Compound & Space group & Method & O a-axis RMS displacement at 298 K [Å] & rms displacement of O along the b axis at 298 K [Å] & √⟨u_c²⟩ of O at 298 K [Å] \\
\hline
CdMg₃O₄ & Cmmm, No. 65 & r2SCAN & 0.071 & 0.072 & 0.071 \\